Computed values

With HSE, we obtain for an O vacancy with added F near the interface of amorphous ZrO2 on amorphous Al2O3 (5.2 Å into the amorphous Al2O3 from interface 1) (remark: one site in one model; shallow levels aren't counted; a nearby site is lower; a lower state of another sort isn't counted) a stable charge with the Fermi level at the VBM of amorphous ZrO2 of 3 e and a stable charge with the Fermi level at the CBM of amorphous ZrO2 of 1 e.